Computed values

optB88-vdW//r²SCAN+rVV10 gives the reaction O-H* + Mo(NMe2)4 → O-Mo(NMe2)3* + HNMe2 (Mo(NMe2)4 = tetrakis(dimethylamido)molybdenum) at a full inhibitor layer of acetic acid (bound by AcOH + OH* → C2H3O2* + H2O; 3.4 per nm²) on amorphous SiO2 surface with an OH density of 4.1 nm⁻² (1.45 nm² cell) (remark: not checked against measurements; from a constrained structure, not a true saddle; one patch of a glass that a learned potential made; the slab has a lower form) an E_TS − E(separated reactants) of 0.03 eV and an energy barrier with respect to the adsorbed state of 1.03 eV.
HSE06 ΔSCF on r²SCAN geometries predicts that a Zn atom (with a share of the trapped electrons; neighbours O at 2.01, 2.02 and 2.04 Å; nearest metal In at 2.65 Å; 1.52 Å from the defect) at an O vacancy (charge 0; the missing O was bonded to 2 In, 1 Ga and 1 Zn; nearest metals Zn at 1.5 Å, In at 1.9 Å, Ga at 2.1 Å, In at 3.0 Å and Ga at 3.6 Å) in melt-quenched amorphous InGaZnO4 (quench rate 3 K/ps) (remark: not checked against measurements; a learned potential made the glass; includes a lasting rearrangement of the glass) has a Zn 2p BE shift vs. mean Zn BE of the defect-free film of -0.06 eV.
PBEsol + defect scattering theory gives an interstitial carbon atom (C_i) in platinum silicide in Pnma, orthorhombic (remark: not checked against measurements; the crystal distorts easily, so it may depend on the cell; a host atom left its site as it relaxed; may depend on the cell's size) an isotropic average of the dilute-limit defect resistivity per at.% of 54.8 μΩ cm per at.%, a specific residual resistivity along the a axis (dilute limit) of 53.3 μΩ cm per at.%, a specific residual resistivity along the b axis (dilute limit) of 44.9 μΩ cm per at.% and a c-axis residual resistivity per atomic percent in the dilute limit of 66.1 μΩ cm per at.%.
RPBE//r²SCAN+rVV10 predicts that the reaction N(surface) + 3/2 Cl2(g) → 3 Cl(surface) + 1/2 N2(g) on initially bare TiN(111), ending in Ti, after replacing 3.2 N per nm² by 3 Cl each (0.93 nm² cell) (remark: not checked against measurements; its electronic state is in doubt; r2SCAN+rVV10's magnetism here may be an artefact) has a ΔE_r averaged over coverage from 0 to this value of -6.37 eV.
r²SCAN+rVV10//rev-vdW-DF2 gives the reaction MoCl5* + H* → MoCl4* + HCl* on Si-terminated tetragonal MoSi2(112) precovered with 7.3 H per nm² (1.24 nm² cell) (remark: the same calculation in rev-vdW-DF2 missed its lab check on clean surfaces' barriers; the layer rearranges into a higher form than its reference, and a lower one may exist; it may split as it lands; the surface itself rearranges; the barrier may be too low, as DFT didn't follow the whole path; DFT didn't follow the whole path) an E_a relative to separately adsorbed reactants of 2.48 eV.
scalar-relativistic r²SCAN predicts that a single gas-phase pair of neutral Lu and Ir atoms (lowest electronic state found, spin-unrestricted) has a net number of unpaired electrons at 0.45 Å of 0.00, a net number of unpaired electrons at 0.5 Å of 2, a net number of unpaired electrons at 0.6 Å of 2, a net number of unpaired electrons at 0.7 Å of 2, a net number of unpaired electrons at 0.8 Å of 2 and a net number of unpaired electrons at 0.9 Å of 0.00.
rev-vdW-DF2 gives Si_Ta in the outermost atomic layer of Ta(110) a Si height above the topmost atoms of the clean surface of -0.19 angstrom, a shift of Si from its lattice site of 0.19 angstrom, a Si–Ta nearest-neighbour distance of 2.70 angstrom, a Bader charge of the silicon atom of -0.92 e and a maximum relaxation distance of any host atom of 0.06 angstrom.
r²SCAN+rVV10 predicts that zinc blende AlN with Hf on 12.5% of the cation sites and compensating vacancies on 4.17% of the cation sites (stress-free, one quasi-random Al40Hf6N48 cell) has an effective coordination number (ECN) of Hf of 4.0, an average bond distance of Hf to its bonded neighbors of 2.061 angstrom, an effective coordination number (ECN) of Al of 4.0, an average bond distance of Al to its bonded neighbors of 1.894 angstrom, an effective coordination number (ECN) of N of 3.7 and an average bond distance of N to its bonded neighbors of 1.906 angstrom.